Simulation summary

Task: estimate the DFT (r2SCAN) result for TaNbPd2B2 [Amm2].
Answer: EFG tensor eigenvalue V<sub>zz</sub> for Ta -4.72 ×10²¹ V/m², asymmetry parameter η of the Ta EFG tensor 0.30, absolute value of the nuclear quadrupole coupling constant of tantalum 362 MHz, Ta NQR frequency ν<sub>NQR</sub> (highest line) 76.8 MHz, EFG tensor eigenvalue V<sub>zz</sub> for Nb -2.25 ×10²¹ V/m² and asymmetry parameter η of the Nb EFG tensor 0.52

Q: What does r²SCAN+U give for Cu<sub>2</sub>Ge<sub>3</sub>O<sub>8</sub> [C2/m]?
A: The EFG tensor eigenvalue V<sub>zz</sub> for Cu is -23.5 ×10²¹ V/m², the asymmetry parameter η of the Cu EFG tensor is 0.01, the absolute value of the nuclear quadrupole coupling constant of copper is 125 MHz and the Cu NQR frequency ν<sub>NQR</sub> (highest line) is 62.5 MHz.

Task: estimate the DFT (r2SCAN) result for Pd<sub>2</sub>MgCa<sub>8</sub> [C2/m].
Answer: EFG tensor eigenvalue V<sub>zz</sub> for Mg -0.79 ×10²¹ V/m², asymmetry parameter η of the Mg EFG tensor 0.01, absolute value of the nuclear quadrupole coupling constant of magnesium 3.82 MHz, Mg NQR frequency ν<sub>NQR</sub> (highest line) 1.15 MHz, EFG tensor eigenvalue V<sub>zz</sub> for Pd -2.30 ×10²¹ V/m² and asymmetry parameter η of the Pd EFG tensor 0.38

Task: estimate the DFT (r2SCAN) result for SmCr4Al8 [I4/mmm].
Answer: EFG tensor eigenvalue V<sub>zz</sub> for Cr -3.09 ×10²¹ V/m², asymmetry parameter η of the Cr EFG tensor 0.37, absolute value of the nuclear quadrupole coupling constant of chromium 11.2 MHz and Cr NQR frequency ν<sub>NQR</sub> (highest line) 5.73 MHz

Q: What does r²SCAN+U give for Ba<sub>2</sub>TaWO<sub>6</sub> [Fm-3m]?
A: The EFG tensor eigenvalue V<sub>zz</sub> for Ba is -0.017 ×10²¹ V/m², the asymmetry parameter η of the Ba EFG tensor is 0.00, the absolute value of the nuclear quadrupole coupling constant of barium is 0.097 MHz, the Ba NQR frequency ν<sub>NQR</sub> (highest line) is 0.048 MHz, the EFG tensor eigenvalue V<sub>zz</sub> for Ta is -0.20 ×10²¹ V/m² and the asymmetry parameter η of the Ta EFG tensor is 0.00.

Task: estimate the DFT (r2SCAN) result for Ba2PdZn6 [P-3m1].
Answer: EFG tensor eigenvalue V<sub>zz</sub> for Ba 0.37 ×10²¹ V/m², asymmetry parameter η of the Ba EFG tensor 0.00, absolute value of the nuclear quadrupole coupling constant of barium 2.11 MHz, Ba NQR frequency ν<sub>NQR</sub> (highest line) 1.05 MHz, EFG tensor eigenvalue V<sub>zz</sub> for Pd 0.88 ×10²¹ V/m² and asymmetry parameter η of the Pd EFG tensor 0.00

Task: estimate the DFT (r2SCAN) result for Rh<sub>5</sub>Ti<sub>2</sub>Hf [Pbam].
Answer: EFG tensor eigenvalue V<sub>zz</sub> for Hf 5.87 ×10²¹ V/m², asymmetry parameter η of the Hf EFG tensor 0.33, absolute value of the nuclear quadrupole coupling constant of hafnium 478 MHz, Hf NQR frequency ν<sub>NQR</sub> (highest line) 101 MHz, EFG tensor eigenvalue V<sub>zz</sub> for Ti 1.11 ×10²¹ V/m² and asymmetry parameter η of the Ti EFG tensor 0.87

Task: estimate the r²SCAN+rVV10 result for Bi<sub>2</sub>Mn<sub>2</sub>Ba [I4/mmm].
Answer: EFG tensor eigenvalue V<sub>zz</sub> for Ba -0.98 ×10²¹ V/m², asymmetry parameter η of the Ba EFG tensor 0.00, absolute value of the nuclear quadrupole coupling constant of barium 5.56 MHz, Ba NQR frequency ν<sub>NQR</sub> (highest line) 2.78 MHz, EFG tensor eigenvalue V<sub>zz</sub> for Mn 1.40 ×10²¹ V/m² and asymmetry parameter η of the Mn EFG tensor 0.00